Calculated properties

NaSnSb (P4/nmm) by HSEsol => calculated electronic band gap 0.00 eV
RbLiTa2O6 (Pmm2) by DFT (PBEsol) => E_f -2.69 eV per atom
ScTaO4 (P2_1/c), -3.6% (001) biaxial strain by HSE06 hybrid DFT => calculated electronic band gap 5.49 eV
VFe2Hf (Fm-3m) by DFT (PBE) => electronic density of states near the Fermi level (within about 0.2 eV) 0.916 states/eV per atom, Fermi velocity averaged over the Fermi surface 2.666 10⁵ m/s, electron spin polarization in an energy window around EF 61.17 %, largest single-site spin moment (m_max) 0.749 Bohr magnetons
ordered Ga0.5Al0.5N (P-6m2) by DFT (PBEsol) (remark: without LO-TO splitting) => highest phonon wavenumber at q = 0 (without LO–TO splitting) 672 cm-1
ordered Hg0.5Zn0.5Se (P3m1), P3m1 ordering, 12% unlike pairs by Stillinger-Weber (force field) => energy per atom referenced to the P3m1-ordered phase with 25% unlike pairs -0.006 meV atom⁻¹
A15 V3Au (Pm-3n) by DFT-LDA => electronic density of states near the Fermi level (within about 0.2 eV) 1.785 states/eV per atom
TaC (P3m1) by DFT-LDA (remark: doubtful: it includes the strain energy of another functional's geometry) => E_f 0.59 eV per atom [experiment: TaC (Fm-3m): formation enthalpy = -144.1 kJ/mol, or -0.7467 eV/atom (298 K)]
RbKLa2S4 (C2/m) by PET-OMat-S+D3(BJ) (machine-learned potential) => modulus of rigidity (Hill average) 23.25 GPa, aggregate Young's modulus Y (VRH) 58.34 GPa, νH 0.255, longitudinal acoustic velocity (polycrystalline average) 4.322 km/s, S-wave velocity of the polycrystalline material 2.479 km/s, Debye temperature derived from elastic moduli 266.5 K
SnGeSi2S8 (P3) by DFT (PBE) => atomic volume 31.9 Å³/atom
Cd2SnGeO6 (R3), +2.4% biaxial strain in (0001), no Poisson relaxation by DFT-LDA => calculated electronic band gap 0.52 eV
LaYGa2O6 (R32), +2% strain along [0001], no Poisson relaxation by DFT (PBE) => calculated minimum direct band gap 3.804 eV
MnCr2O4 (I4_1md) by r2SCAN meta-GGA => largest single-site spin moment (m_max) 4.373 Bohr magnetons
GeSb2S2Te2 (Imm2) by PET-OMat-S (machine-learned potential) => atomic volume 29.2 Å³/atom
AgCuNiSn (F-43m) by DFT-LDA => electronic density of states near the Fermi level (within about 0.2 eV) 0.393 states/eV per atom, Fermi velocity averaged over the Fermi surface 8.399 10⁵ m/s
AlBN2 (P3m1) by GW (G0W0@PBE) => calculated electronic band gap 5.63 eV